DFT results

HfIr$_2$ (space group I4$_1$/amd, no. 141) by PBEsol -> density 19.83 g/cm³, E$_{compound}$ − E$_{competing}$ phases -15 meV per atom, N(E$_F$) 0.60 per eV per atom